Computed values

[r²SCAN+rVV10] rhombohedral TiSnO3 (R-3, no. 148): electron self-trapping energy = 0.38 eV, electron polaron level depth (E_CBM − ε_pol) = 1.03 eV
[r2SCAN] tetragonal Li2La3AlTa2O12 (I41/acd, no. 142): electron self-trapping energy = 0.85 eV, electron polaron level depth (E_CBM − ε_pol) = 1.95 eV, E_CBM − E_level for an electron self-trapped on tantalum = 1.95 eV
[r2SCAN] Li2WO4·H2O (Ama2): electron self-trapping energy = 1.20 eV, electron polaron level depth (E_CBM − ε_pol) = 2.58 eV, E_CBM − E_level for an electron self-trapped on tungsten = 2.58 eV
[r2SCAN] TlGa9(OH)10F20 (P-1): electron self-trapping energy = 1.06 eV, electron polaron level depth (E_CBM − ε_pol) = 2.61 eV
[r2SCAN] orthorhombic BiAlO3 (Pcca, no. 54) (remark: no self-trapped carrier was found): electron self-trapping energy = 0.00 eV
[r2SCAN] hexagonal Rb5Ti4O6F9 (P63/mmc, no. 194): electron self-trapping energy = 0.67 eV, electron polaron level depth (E_CBM − ε_pol) = 1.69 eV, self-trapping energy of a metal- or metalloid-centered electron polaron = 0.67 eV
[r2SCAN] MgV2O6 (P-3): electron self-trapping energy = 0.50 eV, electron polaron level depth (E_CBM − ε_pol) = 1.27 eV
[r2SCAN] Ba2BiAlO6 (P-3m1): electron self-trapping energy = 0.04 eV, electron polaron level depth (E_CBM − ε_pol) = 0.87 eV
[r²SCAN+rVV10] orthorhombic TaO2I (Cmcm, no. 63) (remark: no self-trapped carrier was found): electron self-trapping energy = 0.00 eV
[r2SCAN] monoclinic potassium tungstate (K2WO4) (C2/m, no. 12): electron self-trapping energy = 0.99 eV, electron polaron level depth (E_CBM − ε_pol) = 2.56 eV, E_CBM − E_level for an electron self-trapped on tungsten = 2.56 eV
[r2SCAN] cubic Ca2TiO4 (Fd-3m, no. 227): electron self-trapping energy = 0.60 eV, electron polaron level depth (E_CBM − ε_pol) = 1.77 eV, E_CBM − E_level for an electron self-trapped on titanium = 1.77 eV
[r2SCAN] hexagonal AgAlSiO4 (P63, no. 173): electron self-trapping energy = 0.88 eV, electron polaron level depth (E_CBM − ε_pol) = 2.66 eV, E_CBM − E_level for an electron self-trapped on silver = 2.66 eV